When Ag5Al2 (C2/c) is calculated with PBEsol, the calculated band gap is 0.00 eV.